[r2SCAN meta-GGA] hexagonal Ti6BAs2 (space group P-62m, hexagonal) (remark: doubtful): electrical resistivity at 300 K = 41.6 uOhm cm